DFT results

Task: estimate the r2SCAN+rVV10 result for Tl₄Ga₄SSe₇ (Pm, #6) (+3% biaxial strain in the (001) plane).
Answer: volume per atom 28 Å³/atom